alpha-Al2O3, Ge–Mg complex (Ge_{Al}–Mg_{Al}), charge -1, spin 1/2, about C3 symmetry, nucleus: Al with 6 O at 1.83 to 1.99 Å, 2.83 Å from the atom with the most spin, mean of 3 alike / HSE06 (remark: this charge is never the stable one; the isotropic part lacks core polarization) / principal ²⁷Al hyperfine value (smallest in size) -3.25 MHz / principal ²⁷Al hyperfine value (middle in size) -4.56 MHz / principal ²⁷Al hyperfine value (largest in size) -4.84 MHz
wurtzite AlN [P63mc], Li on Al's site next to Mg on Al's site, charge -1, spin 1, about Cs symmetry, nucleus: Al with 4 N at 1.85 to 1.91 Å, 1.85 Å from the atom with the most spin, mean of 2 alike / HSE06 (remark: the isotropic part lacks core polarization) / principal ²⁷Al hyperfine value (smallest in size) -13.3 MHz / principal ²⁷Al hyperfine value (middle in size) -14.9 MHz / principal ²⁷Al hyperfine value (largest in size) -15.1 MHz